Computed values

formula  space group  theory  calculated smallest direct gap [eV]
Mg3Zn5S6Se2  P3m1, no. 156  r2SCAN  2.242